- gamma-CuTi-type AgZr: PBEsol c$_{13}$ 100.2 GPa, c$_{33}$ 163.5 GPa, c$_{44}$ 77.66 GPa, Poisson's ratio (Voigt–Reuss–Hill average) 0.308, isotropic aggregate V$_P$ 4.750 km/s, transverse sound velocity v$_t$ of the polycrystalline aggregate 2.501 km/s
- Ca$_3$PbF$_8$ (calcium lead fluoride) (space group P4/mmm): PBE c$_{13}$ 43.39 GPa, c$_{33}$ 145.3 GPa, c$_{44}$ 24.97 GPa, Poisson's ratio (Voigt–Reuss–Hill average) 0.309, isotropic aggregate V$_P$ 5.128 km/s, transverse sound velocity v$_t$ of the polycrystalline aggregate 2.695 km/s
- TaCrC$_2$ (tantalum chromium carbide) (space group P4/mmm): PBE c$_{13}$ 100.8 GPa, c$_{33}$ 596.9 GPa, c$_{44}$ 145.0 GPa, largest local magnetic moment (spin contribution) 1.954 μB
- Al$_5$P$_4$Bi (space group I$\bar{4}$): revPBE+D3 c$_{13}$ 57.95 GPa, c$_{33}$ 114.0 GPa, c$_{44}$ 57.18 GPa
- NaLiHgTe$_2$ (sodium lithium mercury telluride) (space group P$\bar{4}$m2): AM05 c$_{13}$ 26.88 GPa, c$_{33}$ 48.25 GPa, c$_{44}$ 9.33 GPa, Poisson's ratio (Voigt–Reuss–Hill average) 0.355, isotropic aggregate V$_P$ 2.981 km/s, transverse sound velocity v$_t$ of the polycrystalline aggregate 1.412 km/s
- InAlO$_3$ (indium aluminum oxide) (space group R3c): PBEsol c$_{13}$ 92.35 GPa, c$_{33}$ 251.0 GPa, c$_{44}$ 93.60 GPa
- ordered AlAs$_{0.5}$Sb$_{0.5}$ (space group R3m): PBEsol+D3(BJ) c$_{13}$ 35.22 GPa, c$_{33}$ 124.9 GPa, c$_{44}$ 28.80 GPa
- YScInN$_3$ (yttrium scandium indium nitride) (space group I4mm): PBE c$_{13}$ 114.3 GPa, c$_{33}$ 237.4 GPa, c$_{44}$ 112.8 GPa
- PbGeTi2O6 (space group P4/mmm): PBEsol c$_{13}$ 124.5 GPa, c$_{33}$ 328.1 GPa, c$_{44}$ 79.13 GPa
- intermetallic NbMo$_2$ (space group I4/mmm): PBE c$_{13}$ 143.6 GPa, c$_{33}$ 394.0 GPa, c$_{44}$ 81.00 GPa, direction-averaged Drude plasma frequency 7.218 eV, ħω_p,ab 7.452 eV, c-axis Drude plasma frequency 6.725 eV
- WC-type MoP: PBE c$_{13}$ 149.0 GPa, c$_{33}$ 490.9 GPa, c$_{44}$ 169.4 GPa
- Li$_6$BiAs (lithium bismuth arsenide) (space group P4/mmm): PBEsol c$_{13}$ 26.67 GPa, c$_{33}$ 50.61 GPa, c$_{44}$ 48.81 GPa, Poisson's ratio (Voigt–Reuss–Hill average) 0.184, isotropic aggregate V$_P$ 4.172 km/s, transverse sound velocity v$_t$ of the polycrystalline aggregate 2.596 km/s
- SnHfSrBaO$_6$ (space group P4/nmm): r2SCAN c$_{13}$ 88.48 GPa, c$_{33}$ 331.8 GPa, c$_{44}$ 95.69 GPa
- ZrTaCN (space group P3m1): PBEsol c$_{13}$ 99.12 GPa, c$_{33}$ 725.0 GPa, c$_{44}$ 76.98 GPa
- YAlN$_2$ (yttrium aluminum nitride) (space group P4/mmm): PBE c$_{13}$ 98.79 GPa, c$_{33}$ 334.2 GPa, c$_{44}$ 144.6 GPa
- KBiO2 (space group R-3m): LDA c$_{13}$ 51.82 GPa, c$_{33}$ 119.9 GPa, c$_{44}$ 40.13 GPa, Poisson's ratio (Voigt–Reuss–Hill average) 0.278, isotropic aggregate V$_P$ 4.482 km/s, transverse sound velocity v$_t$ of the polycrystalline aggregate 2.486 km/s
- ZrSiC$_2$ (space group P3m1): PBE c$_{13}$ 96.79 GPa, c$_{33}$ 322.2 GPa, c$_{44}$ 2.64 GPa, Poisson's ratio (Voigt–Reuss–Hill average) 0.405
- Al2SeS (space group R3m): PBE+D3(BJ) c$_{13}$ 10.15 GPa, c$_{33}$ 36.13 GPa, c$_{44}$ 8.94 GPa, Poisson's ratio (Voigt–Reuss–Hill average) 0.249
- ordered In$_{0.5}$Al$_{0.5}$Sb (space group P3m1): r2SCAN c$_{13}$ 23.92 GPa, c$_{33}$ 104.5 GPa, c$_{44}$ 21.46 GPa, Poisson's ratio (Voigt–Reuss–Hill average) 0.271, theoretical Vickers hardness (H$_v$, empirical model) 4.012 GPa, isotropic aggregate V$_P$ 4.131 km/s
- ordered In$_{0.25}$Ga$_{0.75}$Se$_{0.75}$S$_{0.25}$ (space group P3m1): PBE+D3(BJ) c$_{13}$ 10.26 GPa, c$_{33}$ 37.84 GPa, c$_{44}$ 9.09 GPa
- ordered Sc$_{0.5}$In$_{0.25}$Al$_{0.25}$N (space group P4/mmm): PBEsol c$_{13}$ 121.9 GPa, c$_{33}$ 335.6 GPa, c$_{44}$ 150.9 GPa
- SnSi5C6 (space group P31m): PBE c$_{13}$ 53.21 GPa, c$_{33}$ 482.0 GPa, c$_{44}$ 132.9 GPa, Poisson's ratio (Voigt–Reuss–Hill average) 0.177, theoretical Vickers hardness (H$_v$, empirical model) 24.33 GPa, isotropic aggregate V$_P$ 10.07 km/s
- ZrTe$_2$ (zirconium telluride) (space group P$\bar{3}$m1): r²SCAN+D3(BJ) c$_{13}$ 10.17 GPa, c$_{33}$ 36.01 GPa, c$_{44}$ 14.84 GPa, Poisson's ratio (Voigt–Reuss–Hill average) 0.197
- ordered In$_{0.2}$Ga$_{0.8}$N (space group I$\bar{4}$): PBEsol c$_{13}$ 139.7 GPa, c$_{33}$ 248.2 GPa, c$_{44}$ 133.6 GPa, Poisson's ratio (Voigt–Reuss–Hill average) 0.276, theoretical Vickers hardness (H$_v$, empirical model) 13.94 GPa, isotropic aggregate V$_P$ 6.847 km/s